Computed values

At the r2SCAN+rVV10 level, GeTeSe (P1) shows an out-of-plane distance between a layer's outermost nuclei of 4.81 Å, a centre-to-centre layer separation in the crystal of 7.45 Å and a closest interlayer contact distance of 3.76 Å. At the hybrid DFT (HSE06) level, the (0001) surface of Ga₂HgSe₂ (R3̄m, rhombohedral) (a half layer of Hg termination above Se, from the bulk band edges) shows an EA of 3.92 eV. At the r2SCAN+rVV10 level, the (101̄4) surface of TbRbSe₂ (R3̄m, rhombohedral) (Se termination above RbTb) (remark: 4f levels left out) shows a computed surface bandgap E_g of 2.21 eV. According to r2SCAN+rVV10, the (100) surface of Sc5Bi4Te (I4/m) (ending in half a plane of ScTe over ScBi) has a direction-averaged surface stress (tensile positive) of 0.8 N/m.